TiN (Fm-3m), under a constant hydrostatic pressure of 8 GPa, in tension along [100], other stresses relaxed, stress and strain counted from the hydrostatic state
functional: r2SCAN meta-GGA
distance between the Ti-N neighbours that the load stretches most (at 0% tensile strain): 2.098 Å
distance between the Ti-N neighbours that the load stretches most (at 1% tensile strain): 2.119 Å
distance between the Ti-N neighbours that the load stretches most (at 2.5% tensile strain): 2.150 Å
distance between the Ti-N neighbours that the load stretches most (at 5% tensile strain): 2.203 Å
distance between the Ti-N neighbours that the load stretches most (at 7.5% tensile strain): 2.255 Å